Simulation summary

When the (110) surface of Fe2Ga (I4/mmm) (slab: large) is calculated with RPBE, the adsorption energy of O by RPBE is -0.03 eV. When a (11-21)-oriented WC-type chromium monocarbide surface (No. 187) is calculated with RPBE, the adsorption energy of O by RPBE is -1.12 eV, the adsorption energy of N by RPBE is -0.84 eV and the adsorption energy of N less that of O by RPBE is 0.28 eV.